Computed values

an isolated Pt adatom on a 1T-PtSe2 monolayer was studied in r²SCAN+rVV10, where its nearest-neighbor Se distance at the lowest-energy site equals 2.46 Å, its perpendicular height over the clean surface's highest atom, in the most favorable site equals 1.30 Å, its atoms-in-molecules (AIM) charge at the lowest-energy site equals -0.05 e and its absolute Hirshfeld spin moment of the adatom at its most stable site equals 0.00 μ_B.

Within HSE, interstitial H near the interface of SiO2 on Si(111) (0.1 Å into the amorphous SiO2 from interface 1, bonded to 2 Si at charge +1, bonded to 1 Si at charge -1, Fermi level at the VBM of Si, against H2 molecules) (remark: one site in one model; not checked against measurements) is found to have a ΔHf (q = +1) of 0.35 eV and a ΔHf (q = 0) of 1.06 eV.

A Zn atom (bonded to 4 O at 1.95 to 2.00 Å) in amorphous ternary oxide containing gallium and zinc in a mole ratio of 1 to 5 (undefected host, quenched structure no. 3) was studied in r²SCAN with semicore states (remark: such values missed their lab check; a learned potential made the glass), where its ⁶⁷Zn quadrupole coupling C_Q (eQV_zz/h) equals -19.2 MHz.

I abstraction from adsorbed SiIN(C(CH3)(NCH(CH3)2))(CH(CH3)2) to give adsorbed SiN(C(CH3)(NCH(CH3)2))(CH(CH3)2) and adsorbed I on the Ni/Si-terminated NiSi(010) surface (axes b < a < c) was studied in harmonic transition-state theory on rev-vdW-DF2 (remark: this method missed its lab check on barriers), where its base-10 logarithm of the forward reaction rate constant in s⁻¹ at 200 °C equals 11.7, its base-10 logarithm of the forward reaction rate constant in s⁻¹ at 300 °C equals 11.9 and its base-10 logarithm of the forward reaction rate constant in s⁻¹ at 400 °C equals 12.1.

Within HSE06 band edges on the r²SCAN+rVV10 line-up, a shorted capacitor of wurtzite Al0.67Sc0.33N (0001) between Mo(110) electrodes (8 cation planes thick, ordered alloy with zigzag chains of the rarer cation, bcc Mo strained to fit the film, single domain, with 1/3 O added for each outermost cation at its top interface, polarized toward the top interface) (remark: this method missed its lab check; an interface reacted) is found to have an n-type SBH (polarization away from the interface) of 1.31 eV, a φBn at the interface where P points from the film into the electrode of 1.59 eV, a hole barrier height for polarization directed away from the interface of 2.91 eV and a φBp at the interface where P points from the film into the electrode of 2.63 eV.

Within harmonic transition-state theory on rev-vdW-DF2, SiCl4* → SiCl3* + Cl* over Si-terminated CoSi2(111) in the presence of 0.7 iPr-DAD per nm² (1.49 nm² cell, iPr-dad: 1,4-diisopropyl-1,4-diazabutadiene) (remark: this method missed its lab check on clean surfaces' barriers; may be too fast, as any rise to the separated fragments isn't counted) is found to have a base-10 logarithm of the forward reaction rate constant in s⁻¹ at 200 °C of 2.6, a base-10 logarithm of the forward reaction rate constant in s⁻¹ at 300 °C of 4.3, a base-10 logarithm of the forward reaction rate constant in s⁻¹ at 400 °C of 5.5 and a common logarithm of the reaction probability per surface collision from the gas phase at 300 °C, layer blocking not included of -7.2.

The etch step CH2F2(g) → CH2F (on 1 Al and 1 O) + F (on 1 Al) (CH2F2 breaking its C-F bond) on pristine (1-102) facet of α-Al2O3 (cell area 1.22 nm²) was studied in r²SCAN+rVV10, where its zero-point energy term ΔZPE in the reaction barrier from the adsorbed state equals -0.07 eV, its ΔE_ZPE of the transition state vs. separated reactants equals -0.02 eV, its zero-point energy correction to the adsorption energy prior to reaction equals 0.05 eV and its change in zero-point energy from the separated reactants to the product equals 0.03 eV.

the gas-phase dissociative electron attachment e⁻ + TeMe(NEt2) → Te(NEt2) + CH3⁻ was studied in ωB97M-V//ωB97X-D3(BJ) (remark: not checked against measurements), where its minimum energy thermochemically required for the reaction at 0 K equals 2.01 eV.

Within GGA-PBEsol, a BaTiO3/BaSnO3 superlattice (perovskite structure, (111) orientation) (alternating layers 3 and 1 cation planes thick, mechanically free) (remark: not checked against measurements) is found to have an energy measured from the phase-separated perovskites 0.75 BaTiO3 + 0.25 BaSnO3 of 2.0 meV per formula unit.

The (Sb_Ge–Va_O) defect complex in rutile germanium dioxide (charge +1, atom: Sb with 5 O at 2.00 to 2.11 Å, part of the defect) was studied in r²SCAN ΔSCF (remark: such values missed their lab check, which had only other elements), where its Sb 3d core-level binding energy shift relative to substitutional Sb on the Ge site in charge state +1 equals -1.15 eV, its initial-state Sb 3d binding-energy shift with respect to the Sb_Ge defect with charge +1 equals -0.90 eV and its final-state contribution to the Sb 3d core-level shift relative to Sb on the Ge site in charge state +1 equals -0.25 eV.

The (Si_Hf–Si_Hf) defect complex in ferroelectric orthorhombic hafnium oxide (charge -2, C1 symmetry, local vibrational mode: the 2nd highest of 7) was studied in RPBE at r²SCAN's lattice (remark: its lab check passed, but had no case like this), where its harmonic vibrational wavenumber equals 904 cm-1.

HN(CH3)2/ScSi(010) (Sc/Si-terminated, axis convention c < a < b) was studied in rev-vdW-DF2 (remark: this method missed its lab check on binding energies), where its Gibbs adsorption energy within the harmonic approximation at 200 °C and 10 Pa equals 0.05 eV, its Gibbs adsorption energy within the harmonic approximation at 300 °C and 10 Pa equals 0.29 eV and its Gibbs adsorption energy within the harmonic approximation at 400 °C and 10 Pa equals 0.53 eV.